When substitutionally Hf-doped MgZnO2 (Pmc21, 6.25% of Mg sites, 1.3×10²¹ cm⁻³) (ordered alloy, periodic dopants in charge state q = 0, undoped lattice parameters from r2SCAN, w/o SOC) is calculated with TASK on r2SCAN geometries (remark: not checked against measurements), the electron–dopant scattering potential (rms matrix element × cell volume) for states 0.74 Å⁻¹ apart and 1.26 eV from the band edge is 75 eV Å³. When heavily doped Si (Fd-3m) with Pb substituting for 0.781% of the host atoms (3.9×10²⁰ cm⁻³) (periodic dopants in the neutral charge state, lattice vectors of the r2SCAN-relaxed undoped host, spin-orbit effects omitted) is calculated with LAK on r2SCAN geometries (remark: not checked against measurements), the electron–dopant scattering potential (rms matrix element × cell volume) for states 0.58 Å⁻¹ apart and 0.04 eV from the band edge is 30 eV Å³. We ran DFT-r2SCAN on c-SrTiO3:Y (Pm-3m) with Y_Sr on 12.5% of Sr sites, 2.1×10²¹ cm⁻³ (periodic dopants in the neutral charge state, lattice vectors of the r2SCAN-relaxed undoped host, spin-orbit effects omitted) (remark: not checked against measurements; forms that distort the whole host were lower) and found that its electron–dopant scattering potential (rms matrix element × cell volume) for states 0.80 Å⁻¹ apart and 0.09 eV from the band edge is 6 eV Å³.